Simulation summary

Q: What does DFT-r2SCAN give for Zr3AlN in Cmcm?
A: The E$_{surf}$ for the lowest-energy termination of the most easily formed face in the N-rich limit is 1.81 J/m2 and the work function of the most stable termination of the lowest-energy surface in the N-rich limit is 3.73 eV.

Task: estimate the DFT-r2SCAN result for Hf4 N2 Zn1 in R$\bar{3}$m, No. 166 (rich: N).
Answer: E$_{surf}$ for the lowest-energy termination of the most easily formed face in the N-rich limit 1.68 J/m2 and work function of the most stable termination of the lowest-energy surface in the N-rich limit 4.18 eV